Calculated properties

uncovered (111) face of copper, surface Cu atom (bonded to 9 Cu, and to C of the adsorbate; 0.4 Å above the adsorbate-free surface's top heavy atom) beside intact adsorbed 1,3-dimethylimidazol-2-ylidene, surface concentration Γ = 1.14 nm⁻² | r2SCAN on r2SCAN+rVV10 geometries | Q_Bader of Cu (ground state): 0.15 e | atoms-in-molecules (AIM) charge on Cu with the core vacancy present and its charge counted: 0.64 e